First-principles data

MoS2, neutral Mo vacancy defect in a sheet, calculated in a cell of 36 atoms by AM05 → ionization potential 5.52 eV
Cr2AsPS8, 2D slab by LAK → CBM depth below vacuum 5.24 eV
rhombohedral Cd2AsPSe6 [No. 146] by HSE06@PBE → calculated VBM–CBM gap 1.62 eV
fcc Ag, (111) surface, 4.8 Å thick by PBE → avg. NN distance r_NN 2.930 Å, film thickness (nucleus to nucleus) 2.431 Å, smallest interatomic separation 2.930 Å
monoclinic Ti5MoN6 [No. 12], (100) surface, 8.9 Å thick by PET-OMat-S (machine-learned potential) → E_surf 2.40 J/m2
trigonal Ti2HfCN2 [No. 156] by r2SCAN → DOS near E_F (about ±0.4 eV) 0.350 states/eV per atom
c-BP, (110) surface, 6.4 Å thick by SCAN (remark: doubtful: it includes the strain energy of another functional's geometry) → E_surf 2.12 J/m2
hexagonal Sr6GaN5 [No. 193] by HSE06 (remark: doubtful) → calculated largest gap near E_F 1.169 eV
rhombohedral ordered Mg0.4Zn0.6O [No. 160] by PBE → unit-cell parameter a 3.269 Å, unit-cell parameter c 39.93 Å
Ge6Si [C2/m], (001) surface, 9.2 Å film, hydrogen-capped by PBE → slab thickness between the outermost non-H nuclei 8.084 Å, minimum interatomic distance excluding H atoms 2.411 Å
AlIn2Ga5As8 [Cm] by r2SCAN → ΔH_f -0.44 eV atom⁻¹
zincblende ZnO, neutral Zn vacancy defect, calculated in a cell of 32 atoms by PBEsol → avg. 1NN radial relaxation around the defect (+ outward, − inward) 0.169 Å, maximum atomic displacement in the host lattice 0.169 Å
orthorhombic FeCoNi [No. 44], (100) surface, 3.7 Å thick by PBE → avg. NN distance r_NN 2.347 Å, film thickness (nucleus to nucleus) 2.333 Å, smallest interatomic separation 2.234 Å
rock-salt ZrC [Fm-3m], (001) surface, 11.7 Å film by PBEsol → work function Φ 4.16 eV; vs experimental value: ZrC (Fm-3m): work function = 3.8 eV
monoclinic PdNi5 [No. 10], (001) surface, 12.2 Å thick by MACE-MPA-0 (machine-learned potential) → E_surf 2.40 J/m2
triclinic Ge5C [No. 2], neutral C vacancy defect, calculated in a cell of 24 atoms by r2SCAN → DOS near E_F (about ±0.4 eV) 0.171 states/eV per atom
cubic LuReNiAl [No. 216], (110) surface, 8.9 Å thick by PBE → work function Φ 3.17 eV
rocksalt BaS [No. 225], (110) surface, 6.8 Å thick by PBE0@PBE → ionization potential 4.50 eV; vs experimental value: BaS (cubic, Fm-3m): ionisation energy = 4.9 eV (298 K, photoelectric threshold)
monoclinic Hf6CN3 [No. 6] by PBEsol → DOS near E_F (about ±0.4 eV) 0.458 states/eV per atom
CuPt-type In0.5Ga0.5P, (11-20) surface, 6.0 Å thick by PET-MAD-S 1.6 (machine-learned potential) → E_surf 0.79 J/m2
trigonal SnPtSe4 [No. 164], Sb substitutional on Sn, 1/4 substitution by vdW-DF-C09 (remark: doubtful: it includes the strain energy of another functional's geometry) → energy of substitution 0.72 eV
tetragonal Ag2HgSiTe4 [No. 121] by LDA → incompressibility 54 GPa
1T-SnSe2, 2D slab, 3 layers thick by RPBE → calculated direct band gap 0.996 eV; vs experimental value: bulk SnSe2 (CdI2 type, P-3m1): smallest direct gap = 1.97 eV (single crystal, 77 K, allowed direct transitions, optical absorption edge)
orthorhombic Na2ZnBr4 [No. 62], neutral Na vacancy defect (site 2 of 2), pure-element reservoirs, 28-atom supercell by PET-OMat-S+D3(BJ) (machine-learned potential) → formation energy E_f 3.98 eV